RPBE run on Σ11 (441)/(-2-25)[1-10] asymmetric tilt grain boundary in CsCl-type RuAl (remark: not checked against measurements) finished: grain-boundary energy, γGB = 1.559 J m-2
r²SCAN ΔSCF on r²SCAN+rVV10 geometries run on clean Ir(111) surface, surface Ir atom (bonded to 9 Ir, and to Cl and Hf of the adsorbate; 0.1 Å above the adsorbate-free surface's top heavy atom) beside the adsorbed product of the step HfCl4 → HfCl3* + Cl*, surface coverage 0.98 nm⁻² (remark: its lab check passed, but had no case like this; the product may have lower forms) finished: Ir 4f7/2 binding energy (referenced to the Fermi level, calibrated to one measured line) = 60.46 eV, Ir 4f7/2 binding energy shift relative to the substrate peak = -0.34 eV, Ir 4f7/2 XPS shift due to initial-state effects, measured from the substrate's own peak = -0.35 eV, Ir 4f7/2 core-level shift from the substrate line (final-state part only) = 0.01 eV
ωB97M-V//ωB97X-D3(BJ) run on gaseous Mo(CO)2(PH3), name: dicarbonyl(phosphine)molybdenum (remark: a ground state's spin is unsure) finished: cation relaxation energy (E_relaxed − E_neutral geometry) = -0.35 eV
DFT-r2SCAN run on Si, substitutional Te dopant (Te_Si), charge state +1, 1 unpaired electron (remark: sensitive to a small gap between the defect's levels) finished: on-site IFC of Te (softest axis) = 8.4 eV/Å², intermediate principal value of the onsite force-constant tensor Φii of the tellurium atom = 8.4 eV/Å², on-site force constant of Te along the stiffest direction = 9.2 eV/Å²
ωB97M-V//ωB97X-D3(BJ) run on gaseous NS, name: nitrogen monosulfide finished: N(2p) character of the hole left by vertical ionisation = 49 %, S(3p) character of the hole left by vertical ionisation = 48 %, root-mean-square orbital radius r_rms of the electron removed by vertical ionization = 1.4 angstrom
B2GP-PLYP-D3(BJ)//ωB97X-D3(BJ) run on the gas-phase dissociative ionization e⁻ + CF3I → CF3 + I⁺ + 2 e⁻ (remark: this method's mean absolute error is over its lab check's limit) finished: thermodynamic energy threshold E_thr at 0 K = 12.43 eV
PBEsol on HSE06 geometries run on zinc-blende SiGe, Cu-on-Si substitution (Cu_Si), an ordered alloy, charge 0, spin 1/2, about Cs symmetry, nucleus: Cu with 4 Ge at 2.33 to 2.39 Å, part of the defect, 2.39 Å from the atom with the most spin (remark: not checked against measurements; not the lowest state that a search found; not HSE06's ground state; probably depends on the cell's size; a mean over unlike nuclei or directions; sensitive to the k-mesh; rough, as it's sensitive to the k-mesh; the sign means little, as η is near 1) finished: copper-63 quadrupolar coupling constant = 30.1 MHz
HSE06-D3//r²SCAN+rVV10 run on Zr(NEtMe)4 adsorbed on amorphous Al2O3 with 7.2 OH per nm², coverage 0.45 per nm², reacted: ZrC12H33N4 (with H from the surface, on O) (remark: not checked against measurements; one small patch, and a learned potential made the glass; the surface is metastable, as it has a lower form; other products may be lower) finished: energy of reactive adsorption from the gas phase, negative for exothermic adsorption = -2.63 eV
r²SCAN+rVV10 run on freestanding (001)-oriented rutile GeO2 (P42/mnm) film 3 cation layers thick, clean surface, symmetry-constrained (remark: not checked against measurements; keeps its phase only while its symmetry is held; the k-mesh can miss a band edge) finished: ionisation energy (mean of both faces) = 7.20 eV, E_vac − E_CBM averaged over both faces = 6.02 eV, calculated Eg (counting any surface states) = 1.18 eV
rev-vdW-DF2 run on α-cristobalite SiO2(101) surface with 4.9 single silanol groups per nm², band of the O-H stretch of weakly hydrogen-bonded OH bonded to Si (one mode per cell) at the reacting site before the step O-H* + Hf(MeCp)2Me(OMe) → O-Hf(MeCp)2(OMe)* + CH4, supercell cross-section 1.6 nm² (remark: such values missed their lab check in r2SCAN+rVV10) finished: harmonic vibrational frequency = 3540 cm-1
DFT-r2SCAN run on monoclinic HfO2, Ca–H defect pair (Ca_Hf–H_i), charge -1, C1 symmetry, atom: the defect's H, with 1 O, 1 Ca and 1 Hf as neighbours finished: highest single-atom vibrational wavenumber with all other atoms frozen = 3070 cm-1, ν̃_E (intermediate-stiffness axis, all other atoms fixed) = 1241 cm-1, Einstein wavenumber along the softest principal axis (all other atoms fixed) = 759 cm-1
transition-state theory on r²SCAN+rVV10 run on clean W(110) surface, MoCl5 adsorbed on a full inhibitor layer of butyltrihydroxysilane (bound by Si(nBu)(OH)3 → SiC4H11O3* + ½ H2; 5.4 per nm²), simulation cell cross-section 1.48 nm² (remark: not checked against measurements; each molecule is taken to wait as the bound ion; the adsorbed precursor is ionized, so this holds only at about one per cell; with estimated vibrations) finished: Arrhenius Ea for molecular desorption at 400 °C = 1.72 eV, log10 of the desorption prefactor of the molecularly adsorbed species in s⁻¹ at 400 °C = 16.8, lg(k_des/s⁻¹), molecular desorption, T = 250 °C = 0.2, lg(k_des/s⁻¹), molecular desorption, T = 400 °C = 3.9, lg(k_des/s⁻¹), molecular desorption, T = 550 °C = 6.3
transition-state theory on optB88-vdW//r²SCAN+rVV10 run on β-Si3N4(0001) with 6.0 OH and 6.0 NH per nm², reaction Ru(PhEt)(Et-chd) → Ru(PhEt)* + Et-chd (Ru(PhEt)(Et-chd) = (1-ethyl-1,4-cyclohexadiene)(ethylbenzene)ruthenium), 1.50 nm² cell, gas at 10 Pa (remark: r2SCAN+rVV10 missed its lab check on sticking probabilities; a lower path may exist; from a constrained structure, not a true saddle; the slab has a lower form; with estimated vibrations) finished: log10 of the net turnover frequency in s⁻¹ at 150 °C, neglecting competing reactions = -24.4, log10 of the net turnover frequency in s⁻¹ at 250 °C, neglecting competing reactions = -20.0, log10 of the net turnover frequency in s⁻¹ at 350 °C, neglecting competing reactions = -17.0, log10 of the net turnover frequency in s⁻¹ at 450 °C, neglecting competing reactions = -14.9
HSE06-D3(BJ)//r²SCAN+rVV10 run on otherwise H-covered Si0.25Ge0.75(001)-2×1, reaction Ge2H6(g) → GeH3* + GeH3* (dissociative adsorption) at the two atoms of one dimer (bare Si and bare Si), 2.51 nm² cell (remark: not checked against measurements; one random arrangement of the alloy) finished: precursor-state adsorption energy before reaction (negative = bound) = -0.72 eV, E(product, best site found) − E(separated reactants) = -2.83 eV
r²SCAN-D4/SMD//B3LYP-D4 with 12 explicit outer waters run on ionization equilibrium [MoO2(C4H4O6)(OH)(H2O)]⁻ ⇌ H⁺ + [MoO2(C4H3O6)(OH)(H2O)]²⁻ in water, ligand, in any protonation state: L-tartrate (remark: the same calculation in ωB97M-V/SMD missed its lab check; the method's mean absolute error on like measurements is 2.6 log units) finished: dissociation constant (pKa, 25 °C) = -1.4
DFT-r2SCAN run on amorphous indium gallium zinc oxide with an atomic ratio of In:Ga:Zn = 2:1:3, O vacancy (charge +1; the missing O was bonded to 3 In and 1 Zn; nearest metals Zn at 1.9 Å, In at 2.1 Å, In at 2.6 Å, In at 2.6 Å and In at 3.2 Å) (remark: not checked against measurements; a learned potential made the glass; it may ionize in a larger cell; this form is never the stable one in HSE06) finished: RMS field spread σB of the whole In, Ga and H EPR hyperfine pattern about its center of gravity = 122.9 mT, root-mean-square width of the entire electron spin resonance spectrum arising from indium, gallium and hydrogen hyperfine interactions (neglecting the nucleus that broadens it most) = 11.0 mT, PR_spin (fraction of cell, ≈160 atoms) = 0.060
ωB97M-V//ωB97X-D3(BJ) run on anion dissociation (BiOCl⁻ → BiCl⁻ + O, gas phase) (remark: not checked against measurements) finished: 0 K dissociation energy = 3.67 eV
r²SCAN+rVV10 run on isolated ZnO(10-10) slab of 6 cation planes built from the P6_3mc wurtzite phase, (2×1) cell, 2 H2O(ads)/34 Å² on each side (remark: not checked against measurements) finished: mean cation Bader charge QB in cation layer 1 from the surface, averaged over the upper and lower faces = 1.28 e, mean cation Bader charge QB in cation layer 2 from the surface, averaged over the upper and lower faces = 1.27 e, mean cation Bader charge QB in cation layer 3 from the surface, averaged over the upper and lower faces = 1.27 e
LAK on r²SCAN geometries run on InGaZnO4 in a low-density amorphous state at 4.75 g/cm³, Zn atom (neighbours O at 1.89, 2.02 and 2.11 Å; H at 1.75 Å; nearest metal Ga at 2.82 Å; 1.71 Å from the defect) at an O vacancy holding one H (charge 0; as H on metal; the missing O was bonded to 1 In, 1 Ga and 1 Zn; nearest metals Zn at 1.7 Å, Ga at 1.9 Å, In at 2.8 Å, Ga at 3.2 Å and Zn at 3.7 Å) (remark: not checked against measurements; a learned potential made the glass; it may ionize in a larger cell; the isotropic part lacks core polarization; this form is never the stable one in HSE06) finished: ⁶⁷Zn Fermi contact coupling constant = 63.8 MHz, ⁶⁷Zn hyperfine principal value (smallest in magnitude) = 60.0 MHz, intermediate-magnitude principal value of the ⁶⁷Zn hyperfine tensor = 60.9 MHz, ⁶⁷Zn HFC tensor principal value of greatest magnitude = 70.7 MHz
optB88-vdW//rev-vdW-DF2 run on TiSi2 (space group Fddd, no. 70), (131) facet, outer planes as cut: TiSi2/TiSi/Si/TiSi2 at depths of 0.0/1.7/1.8/2.3 Å, axes: 4.8 × 8.3 × 8.5 Å (remark: not checked against measurements; in this method the crystal is unstable against its neighbouring phases; the surface reconstructs far from this termination) finished: specific surface energy = 2.10 J m-2
rev-vdW-DF2 run on CH3C(CH3)NH surface species on a TaSi2(10-12) slab with silicon termination finished: ΔE_ZPE,ads = 0.05 eV, total net Bader charge summed over the adsorbate atoms = -1.29 e, work function shift on adsorption at 1 adsorbate per 1.53 nm² = -0.45 eV, highest-frequency harmonic mode of the adsorbate = 3306 cm-1
rev-vdW-DF2//r²SCAN+rVV10 run on bare Mo(110), reaction Ru(tmm)(CO)3 → Ru(tmm)(CO)2* + CO* (Ru(tmm)(CO)3 = tricarbonyl(trimethylenemethane)ruthenium), 1.12 nm² cell (remark: r2SCAN+rVV10 missed its lab check on barriers; a lower path may exist) finished: transition-state energy relative to the separated reactants = -4.75 eV
DFT-r2SCAN run on lanthanum- and scandium-doped Pca2_1 HfO2 with the two dopants on 3.12% and 3.12% of the cation sites respectively and 1.56% of the O sites vacant for charge compensation, zero external stress, one special quasi-random Hf30LaScO63 cell, domain-wall-free switching with interchange of the spacer and polar layers (remark: not checked against measurements) finished: end-point energy difference of the switching path (final minus initial) at fixed dopant arrangement = 15.9 meV per formula unit, spontaneous polarization Ps (half the switched charge along c) = 47.0 μC/cm2
PBEsol ΔSCF on r²SCAN+rVV10 geometries run on clean (010)-oriented NiSi surface (Pnma convention, b shorter than a and c), C atom (in C5MoO5; bonded to O and Mo; one of 5 alike) of reacted Mo(CO)6 (split into C5MoO5 (on Ni and Si) and CO (on Ni)), surface coverage 0.89 nm⁻² (remark: not checked against measurements; the thin slab distorts; the surface is metastable, as it has a lower form; other products may be lower) finished: C 1s core-level shift (work function of the adsorbate-free surface added) with respect to C bound to O and Mo in gaseous molybdenum hexacarbonyl = -2.47 eV
unimolecular rate theory on ωB97M(2)//PBE0-D3(BJ) run on gaseous Al(CH3CH(CH2)CH3)2I, 10 Pa in 100 Pa of N2 (remark: the same calculation in ωB97M-V missed its lab check on main-group rates) finished: log10(k_tot/s⁻¹) for one-step unimolecular decomposition at 100 °C = -3.3, log10(k_tot/s⁻¹) for one-step unimolecular decomposition at 200 °C = 0.1, log10(k_tot/s⁻¹) for one-step unimolecular decomposition at 300 °C = 2.4, log10(k_tot/s⁻¹) for one-step unimolecular decomposition at 400 °C = 4.0, T_dec (total one-step unimolecular decomposition rate = 0.01 s⁻¹) = 135 °C
rev-vdW-DF2 run on parallel bilayer of WSi2N4 on MoSi2N4 in AbBcBbA CaAbAaC stacking, stacking listed bottom to top, anions in uppercase, layers strained to a common in-plane lattice constant (remark: not checked against measurements; sensitive to the choice of valence shells) finished: energy relative to AbBcBbA BcCaCcB stacking = -0.06 meV per unit cell, perpendicular distance between facing atomic planes of neighbouring layers = 2.996 angstrom
RPBE on rescaled r²SCAN geometries run on MoSi2 (space group I4/mmm), free-standing 0.59 nm thick (101) film, 6 atomic layers, both faces Si-terminated and cut 0.99 Å above the next Mo layer, with 7.4 O atoms/nm² adsorbed in an ordered layer on the top face, 300 K, current along [010] (remark: not checked against measurements) finished: width-normalised ballistic conductance for a chemical potential shift of -0.2 eV = 4.47 G₀/nm, width-normalised ballistic conductance for a chemical potential shift of -0.1 eV = 6.13 G₀/nm, width-normalised ballistic conductance for a chemical potential shift of +0.1 eV = 4.10 G₀/nm, width-normalised ballistic conductance for a chemical potential shift of +0.2 eV = 3.17 G₀/nm
DFT-HSE06 run on GeSi3 (space group P-4m2), Sr on Ge's site, an ordered alloy (remark: this method missed its lab check) finished: (1+/0) donor level above the valence band = 0.23 eV, (1+/0) donor level below the conduction band = 0.69 eV, (0/1-) acceptor level above the valence band = 0.50 eV, (0/1-) acceptor level below the conduction band = 0.42 eV
r²SCAN+rVV10 run on layered hexagonal Al0.75Sc0.25N (layers constrained to be planar) doped with 18.8% Be on the cation sublattice and charge-compensated by 6.25% vacancies on the N sublattice, zero stress, one Al27Sc12Be9N45 special quasirandom structure (SQS) finished: mean qB(Al) = 2.50 e, mean qB(Be) = 1.73 e, mean qB(Sc) = 1.87 e, mean qB(N) = -2.35 e
r²SCAN+rVV10 with HSE06 band edges run on GeAsSe (space group Pnna), I on Se's site (remark: this method missed its lab check) finished: (1+/1-) transition level above the valence band = 1.56 eV, (1+/1-) transition level below the conduction band = 0.71 eV
DFT-r2SCAN run on amorphous indium gallium zinc oxide with an atomic ratio of In:Ga:Zn = 1:1:4, Zn atom (with a share of the trapped electrons; neighbours O at 1.93 and 2.03 Å; nearest metal Zn at 2.42 Å; 1.53 Å from the defect) at an O vacancy (charge 0; the missing O was bonded to 1 In and 3 Zn; nearest metals Zn at 1.5 Å, Zn at 1.7 Å, Zn at 1.8 Å, In at 2.3 Å and Zn at 3.3 Å) (remark: a learned potential made the glass) finished: change in s-orbital occupation in the atomic sphere relative to the same atom in the defect-free structure = 0.15
DFT-HSE06 run on 211 MAX phase Ti2AlC, after r2SCAN structural relaxation finished: Fermi velocity averaged over the Fermi surface = 6.55 ×10⁵ m/s